formula  space group  system  theory  result
cubic InN  -  bromine-for-nitrogen substitution, on 1 of 16 sublattice sites  HSE06  calculated gap between filled and empty levels 0.000 eV
W-Cr compound W₅Cr  C2/m, No. 12  (100) surface plane, t_film = 9.3 Å  MACE-MPA-0 (machine-learned potential)  surface energy 3.81 J/m²
ZrInSb2  Amm2  (010) surface, 5.9 Å film  HSE06  work function 4.20 eV
NbCoPb  F-43m  -  HISS  Poisson's ratio (Hill average) 0.308; longitudinal speed of sound in a polycrystal 4.974 km/s; transverse speed of sound in a polycrystal 2.620 km/s; elastic Debye temperature 335.5 K